In₃Ga₂AlAs₆ (Cm), point defect V(Ga)⁰ (site 2 of 2), 36-atom supercell, referenced to the pure elements by MACE-MPA-0+D3(BJ) (machine-learned potential) => energy of formation 2.6 eV
ordered Sn₀.₁₂₅Si₀.₃₇₅Ge₀.₅ (P4̄3m), point defect Si(Ge)⁰, 32-atom supercell, referenced to the pure elements by LDA => energy of formation 0.0 eV
MgZnO2 (P-6m2), neutral F interstitial, 32-atom cell, from the pure elements by LDA (remark: doubtful: it includes the strain energy of another functional's geometry) => energy of formation -1.0 eV
ordered MgS₀.₈Te₀.₂ (R3̄m), point defect V(Mg)⁰ (site 3 of 3), 30-atom supercell, referenced to the pure elements by PET-MAD-S 1.6 (machine-learned potential) => energy of formation 3.5 eV
KRbAgAlF6 (F-43m), neutral K vacancy, 40-atom cell, from the pure elements by SevenNet-l3i5 (machine-learned potential) => energy of formation 4.2 eV
Nb₃VSe₈ (P3m1), point defect Vac(Nb)⁰ (site 3 of 3), 36-atom supercell, referenced to the pure elements by MACE-MPA-0 (machine-learned potential) (remark: doubtful: it includes the strain energy of another functional's geometry) => energy of formation 4.0 eV
Al₂NP (P3m1), point defect N(P)⁰, 36-atom supercell, referenced to the pure elements by GGA-PBE (remark: doubtful: it includes the strain energy of another functional's geometry) => energy of formation -2.0 eV
Mo₂SSe₂Te (P3m1), point defect Te(Mo)⁰ (next to 3 S and 3 Se), 24-atom supercell, referenced to the pure elements by r²SCAN+rVV10 (remark: doubtful: it includes the strain energy of another functional's geometry) => energy of formation 5.7 eV
GeSi₂C₂Sn (I4̄m2), point defect V(C)⁰, 30-atom supercell, referenced to the pure elements by LDA (remark: doubtful: it includes the strain energy of another functional's geometry) => energy of formation 0.0 eV
La₂LuScO₆ (Pm), point defect V(O)⁰ (site 1 of 6), 30-atom supercell, referenced to the pure elements by MACE-MPA-0 (machine-learned potential) => energy of formation 5.1 eV
ordered PtGe₀.₃₇₅Si₀.₆₂₅ (Pm), point defect Ge(Si)⁰ (site 2 of 4), 32-atom supercell, referenced to the pure elements by PET-OMat-S (machine-learned potential) => energy of formation 0.4 eV
MnFe3 (P4/mmm), neutral Fe-on-Mn antisite, 32-atom cell, Fe-rich by GGA-PBEsol => energy of formation 0.1 eV
SnO, point defect V(O)⁰ in a sheet, 36-atom simulation cell, O-rich chemical potentials by LDA => energy of formation 4.2 eV
MgZn₂O₃ (Cm), point defect Oᵢ⁰, 36-atom supercell, referenced to the pure elements by r²SCAN+D4 (remark: doubtful: it includes the strain energy of another functional's geometry) => energy of formation 1.5 eV
MgCdZn₂O₄ (P3m1), point defect V(O)⁰ (next to 3 Mg and 1 Zn), 32-atom supercell, referenced to the pure elements by GGA-PBEsol => energy of formation 5.2 eV
Li₃Cl₂Br (P3m1), point defect Cl(Br)⁰ (site 1 of 2), 36-atom supercell, referenced to the pure elements by GGA-PBE => energy of formation -0.5 eV